Computed values

r²SCAN with semicore states run on amorphous In-Ga-Zn oxide (In:Ga:Zn = 2:3:1), O atom (bonded to 2 In and 1 Ga at 1.84 to 2.19 Å), defect-free, quenched sample 7 (remark: such values missed their lab check; a learned potential made the glass) finished: ¹⁷O quadrupolar coupling constant C_Q = 5.36 MHz
LAK on r²SCAN geometries run on amorphous indium gallium oxide with an atomic In:Ga ratio of 2:1, O atom (bonded to 3 In at 2.04 to 2.10 Å), defect-free quenched configuration #8 (remark: such values missed their lab check; a learned potential made the glass) finished: ¹⁷O quadrupolar coupling constant C_Q = 4.11 MHz